Simulation summary

[RPBE] H at the Cu(111)/TaN(0001) coincidence interface with N-terminated WC-type TaN, areal solute density 1/0.66 nm⁻², commensurate 4:3 surface cells, θ = 30°, ε(TaN) = -0.6%, -0.6% (remark: not checked against measurements; an idealized interface, with no sites tried inside the TaN): lowest segregation energy, referenced to an interstitial site in bulk Cu (negative values favour segregation) = -0.58 eV